- InGaZnO4 quenched into the amorphous state at 270 K ps⁻¹, O atom (bonded to 2 In and 1 Ga; 3.56 Å from the defect) at interstitial H (charge -1; as H on metal; nearest metals Zn at 1.6 Å, In at 1.8 Å, Ga at 2.5 Å, Zn at 3.0 Å and In at 3.2 Å): HSE06 on r2SCAN geometries (remark: such values missed their lab check; a learned potential made the glass; usually not the lowest form at this charge) ¹⁷O quadrupolar coupling constant C_Q 4.31 MHz
- P_S in free-standing monolayer Janus 2H-MoSSe: HSE06 (remark: not checked against measurements) formation energy when neutral (from black P and α-S) 1.93 eV
- α-quartz silicon(IV) oxide [P3221, no. 154], Si monovacancy (V_Si), net spin moment: 1 μB for charge -1, 0 μB for charge -2, metastable defect configuration for charge -1: HSE06 (remark: one charge is never the lowest (negative U); from an extrapolated curve; such barriers missed their lab check, and real ones can be far lower) hole capture barrier Eb (classical, CCD, initial charge state q = -2) 1.42 eV
- Cl + Cd system (two neutral atoms in free space), lowest electronic state found, relative to the separated-atom limit: scalar-relativistic ωB97M-V (remark: not checked against measurements) interaction potential at an internuclear distance of 0.25 Å 8636.2 eV, interaction potential at an internuclear distance of 0.3 Å 5763.1 eV, interaction potential at an internuclear distance of 0.35 Å 3964.5 eV, interaction potential at an internuclear distance of 0.4 Å 2771.4 eV, interaction potential at an internuclear distance of 0.5 Å 1480.7 eV, interaction potential at an internuclear distance of 0.6 Å 867.6 eV
- rutile TiO2 supercell (8 formula units) with 1 Zr substituting for Ti, monoclinic Cm structure, constrained to the IrO2 lattice in the (110) film plane: GGA-PBEsol (remark: not checked against measurements; for one orientation of the dopants; its symmetry isn't settled; a negative frequency is imaginary) lowest Γ-point optical phonon frequency (24-atom cell, no LO-TO splitting) -9 cm⁻¹, maximum optical phonon frequency at Γ (24-atom cell, LO–TO splitting neglected) 856 cm⁻¹
- gas-phase negative ion formation via e⁻ + WHF → WH⁻ + F: ωB97M-V//ωB97X-D3(BJ) (remark: not checked against measurements) thermodynamic threshold (T = 0 K) 4.72 eV
- bare Cu(111), tetrakis(dimethylamido)hafnium adsorbed on a full inhibitor layer of hexafluoroacetylacetone (enol) (bound by Hhfac → C5HO2F6* + ½ H2; 2.7 per nm²), 1.48 nm² cell: r2SCAN+rVV10 minimum Hf(molecule)–F(inhibitor) distance 3.45 Å, precursor Hf height above the top non-hydrogen atom of the undisturbed layer 2.6 Å, adsorbate net charge from Bader analysis 0.13 e
- amorphous TiO2 with 4.1 OH/nm², reaction Ru(dmbd)(CO)3 → Ru(dmbd)(CO)2* + CO (Ru(dmbd)(CO)3 = tricarbonyl(2,3-dimethylbutadiene)ruthenium), 1.46 nm² surface unit cell: optB88-vdW//r2SCAN+rVV10 (remark: not checked against measurements; one patch of a glass that a learned potential made) energy of the adsorbed products relative to the separated reactants 0.15 eV, overall reaction energy, separated reactants to separated products 0.47 eV, byproduct desorption energy, E_des 0.32 eV
- baddeleyite-type hafnium dioxide, Cu replacing Hf (Cu_Hf), charge -2, spin 1/2, about C1 symmetry, nucleus: Hf with 7 O at 2.01 to 2.27 Å, 3.6 Å from the atom with the most spin: PBEsol on HSE06 geometries (remark: hardly checked against measurements for such a metal; the isotropic part lacks core polarization) isotropic hyperfine coupling constant of ¹⁷⁷Hf 11.6 MHz, dipolar ¹⁷⁷Hf hyperfine coupling constant T (A∥ = a_iso + 2T) 0.93 MHz
- beta-trisilicon tetranitride [P63/m, no. 176], Ti at an interstitial site (Ti_i), N↑ − N↓ equivalent to 3 μB at q = +1 and 2 μB at q = 0: HISS (remark: one charge is never the lowest (negative U); such values missed their lab check) structural relaxation energy of the q = +1 state from the atomic positions of the q = 0 state 0.82 eV, dimensionless Huang–Rhys coupling constant S for the defect relaxing in charge state +1 from its charge 0 geometry 13, effective harmonic phonon energy of the q = +1 potential energy curve in the +1/0 configuration coordinate diagram 55 meV, structural relaxation energy of the q = 0 state from the atomic positions of the q = +1 state 0.56 eV, dimensionless Huang–Rhys coupling constant S for the defect relaxing in charge state 0 from its charge +1 geometry 9.9, effective harmonic phonon energy of the q = 0 potential energy curve in the +1/0 configuration coordinate diagram 42 meV
- SiMe3(NEt2) adsorbed on Si(100)-(2×1), with one H on each dimer atom, coverage 0.85 per nm², intact: r2SCAN+rVV10 shortest nonbonded N···H distance between adsorbate N and surface H 2.52 Å
- adsorbed methanol on the bare (111) surface of aluminum, molecularly adsorbed at 0.91 per nm²: rev-vdW-DF2 shortest O_ads–Al_surf bond distance 2.08 Å